Calculated properties

Ti on Mg's site in MgO (Fm-3m) (charge +2, no free-carrier scattering) was studied in HSE06 (partly with r2SCAN force constants) + T-matrix and Boltzmann transport (remark: the same calculation in r2SCAN missed its lab check on dopants that give free carriers; the defect's scattering is probably a little low), where its lattice heat conductivity for 1 × 10¹⁷ defects per cubic centimetre at room temperature equals 54.8 W m⁻¹ K⁻¹, its κ<sub>L</sub> at room temperature with 1 × 10¹⁸ defects/cm³ equals 54.7 W m⁻¹ K⁻¹, its lattice thermal conductivity (LTC) with 1 × 10^19 defects/cm^3 at room temperature equals 53.4 W m⁻¹ K⁻¹, its k<sub>ph</sub> (300 K, defect conc. 1e20 cm⁻³) equals 44.7 W m⁻¹ K⁻¹ and its κ<sub>L</sub> at room temperature with 1 × 10²¹ defects/cm³ equals 26.5 W m⁻¹ K⁻¹.
An O atom (neighbours Ga at 1.82 Å (which has 3 O), Ga at 1.86 Å (4 O), Ga at 2.35 Å (5 O); 2.84 Å from the defect) at an O vacancy holding one H (charge 0; as H on metal; the missing O was bonded to 3 Ga and 1 Zn; nearest metals Ga at 1.6 Å, Ga at 1.9 Å, Ga at 2.3 Å, Zn at 2.7 Å and Ga at 3.4 Å) in amorphous GaZnO_x (Ga/Zn = 5/1) was studied in r²SCAN (remark: a learned potential made the glass; this form is never the stable one in HSE06), where its s contribution to the local spin moment in the PAW sphere equals 0.008 electrons and its p component of the local spin magnetization in the PAW sphere equals 0.105 electrons.
Within LAK on r2SCAN geometries, a Ga atom (neighbours O at 1.87, 1.89, 1.90 and 1.92 Å; nearest metal In at 3.06 Å; 1.97 Å from the defect) at an O vacancy (charge +1; the missing O was bonded to 1 In, 1 Ga and 1 Zn; nearest metals Zn at 1.7 Å, Ga at 2.0 Å, In at 2.2 Å, Ga at 2.8 Å and Zn at 3.5 Å) in amorphous In-Ga-Zn-O (In:Ga:Zn = 2:1:1) (remark: a learned potential made the glass; it may ionize in a larger cell; this form is never the stable one in HSE06) is found to have a s contribution to the local spin moment in the PAW sphere of 0.003 electrons, a p component of the local spin magnetization in the PAW sphere of 0.005 electrons and a d component of the site-projected spin magnetisation (PAW sphere) of 0.007 electrons.
Within HSE06-D3(BJ)//r2SCAN+rVV10, the reaction Hf(OiPr)4 → Hf(OiPr)3* + OiPr* (Hf(OiPr)4 = tetraisopropoxohafnium) on a-MoO<sub>3</sub> surface (4.1 OH nm⁻²) representing the native oxide of molybdenum (1.46 nm² periodic slab model) (remark: not checked against measurements; one patch of a glass that a learned potential made) is found to have a reaction energy to the adsorbed products, relative to the separated reactants of -1.82 eV.
Within non-spin-polarized r2SCAN+rVV10//rev-vdW-DF2, the reaction CHC* → C2* + H* on Cu(111) (remark: the same calculation in rev-vdW-DF2 missed its lab check; these minima needn't be the lowest) is found to have a ΔE‡_fwd relative to the local minimum adjoining the TS on the reactant side of 1.392 eV and a reverse barrier height measured from the first local minimum past the saddle point of 0.846 eV.
gaseous WCl5(OEt) (name: pentachloro(ethoxo)tungsten) was studied in PBE0-D3(BJ)//ωB97X-D3(BJ) (remark: not checked against measurements; the ion is at best metastable), where its adiabatic ionization energy equals 9.53 eV.
Within HSE06 on r2SCAN geometries, an In atom (neighbours O at 2.05, 2.14, 2.15, 2.17 and 2.19 Å; nearest metal In at 3.25 Å; 5.21 Å from the defect) at an O vacancy holding one H (charge 0; as H on metal; the missing O was bonded to 3 In and 1 Ga; nearest metals In at 2.1 Å, In at 2.4 Å, Ga at 2.6 Å, In at 3.0 Å and In at 3.0 Å) in amorphous In-Ga-Zn oxide (In:Ga:Zn = 4:1:1) (remark: a learned potential made the glass; this form is never the stable one in HSE06) is found to have a s contribution to the local spin moment in the PAW sphere of 0.002 electrons, a p component of the local spin magnetization in the PAW sphere of 0.002 electrons and a d component of the site-projected spin magnetisation (PAW sphere) of 0.001 electrons.
an adlayer of SiH3 on Mo(111) (1.2 nm² cell) was studied in RPBE//rev-vdW-DF2 (remark: a forced packing, past saturation), where its ΔE<sub>f</sub> per adsorbate at 6.7 nm^-2 vs. SiH<sub>4</sub>(g) and H<sub>2</sub>(g), mean equals -1.88 eV.
Within optB88-vdW//r2SCAN+rVV10, the reaction MoF6 → MoF5* + F* on amorphous WO3 with 4.1 OH per nm² (a model of tungsten's native oxide) (1.46 nm² cell) (remark: r2SCAN+rVV10 missed its lab check on barriers; from a constrained structure, not a true saddle; one patch of a glass that a learned potential made) is found to have an apparent barrier (transition state vs. separated reactants) of -0.71 eV.
A K interstitial in Si-I was studied in r²SCAN (remark: may be far off, from a poor partition), where its Bader charge on K for defect charge state q = +1 equals 0.50 e.
Within HSE06-D3(BJ)//r2SCAN+rVV10, the reaction O-H* + (O)2MoCl3* → (O)3MoCl2* + HCl (later ligand exchange; following O-H* + MoCl5 → O-MoCl4* + HCl and then O-H* + O-MoCl4* → (O)2MoCl3* + HCl; the grafted Mo is bonded to two O of the surface) on amorphous SiO<sub>2</sub> with 4.1 OH/nm² (1.45 nm² simulation cell) (remark: not checked against measurements; one patch of a glass that a learned potential made) is found to have a reaction energy with products at infinite separation of 1.05 eV, a ΔE<sub>rxn</sub> (adsorbed products, before desorption) of 0.95 eV and a desorption energy of the gaseous product of 0.10 eV.
Within r2SCAN+rVV10//rev-vdW-DF2, the reaction ScCp2Cl* + H* → ScCpCl* + CpH* on Sc/Si-terminated ScSi(010) (axes c < a < b) (remark: this method puts whole depositions too far uphill; the program warned about an electronic state) is found to have a ΔE of reaction with adsorbates at infinite separation of 1.01 eV.
Within r2SCAN + Boltzmann transport with a constant mean free path, Y2Ni2Sn (Immm) (r2SCAN structure, axes a < b < c) (remark: not checked against measurements) is found to have a relative resistivity change in a transverse magnetic field (orbital effect, averaged over three axes, B times mean free path of 100 T nm) of 1.6 %, a relative resistivity change in a transverse magnetic field (orbital effect, averaged over three axes, B times mean free path of 1000 T nm) of 47 %, an orbital magnetoresistance with field parallel to current (average of three axes, B times mean free path = 100 T nm) of 0.65 % and an orbital magnetoresistance with field parallel to current (average of three axes, B times mean free path = 1000 T nm) of 14 %.
Within PW6B95-D3(BJ)//ωB97X-D3(BJ), the gas-phase reaction Mo(CO)5 + B(OH)(OSiH3)2 → MoH(OB(OSiH3)2)(CO)5 (second reactant: a molecular model of boron's hydroxyl; surface modeled: silica) (remark: not checked against measurements; the product's new H bridges the metal and a ligand's carbon) is found to have a molar reaction enthalpy Δ<sub>r</sub>H at T = 298 K of 32.1 kJ mol⁻¹.
Within transition-state theory on ωB97M(2)//PBE0-D3(BJ), the gas-phase reaction Ir(acac)3 + HF → IrF(acac)2 + Hacac (acac: acetylacetonato) (remark: not checked against measurements; the saddle lies below the separated products; the barrier from the reactants' complex may be much higher) is found to have a log10(k<sub>obs</sub>/s⁻¹) under pseudo-first-order conditions, 100 Pa co-reactant, 200 °C of -9.9, a log10(k<sub>obs</sub>/s⁻¹) under pseudo-first-order conditions, 100 Pa co-reactant, 300 °C of -7.6 and a log10(k<sub>obs</sub>/s⁻¹) under pseudo-first-order conditions, 100 Pa co-reactant, 400 °C of -6.0.
Within r²SCAN, a C atom occupying an Al lattice site adjacent to a Ge atom occupying an Al lattice site in sapphire (Al<sub>2</sub>O<sub>3</sub>) (q = +2) is found to have an average partial charge from Bader analysis of 3 oxygen atoms 1.7 Å away from the defect center of -1.53 e, an average partial charge from Bader analysis of 3 oxygen atoms 2.1 Å away from the defect center of -1.39 e, an average partial charge from Bader analysis of 2 aluminum atoms 3.1 Å away from the defect center of 2.52 e, an average partial charge from Bader analysis of 3 oxygen atoms 3.1 Å away from the defect center of -1.56 e, an average partial charge from Bader analysis of 3 aluminum atoms 3.8 Å away from the defect center of 2.52 e and an average partial charge from Bader analysis of 3 oxygen atoms 4.2 Å away from the defect center of -1.68 e.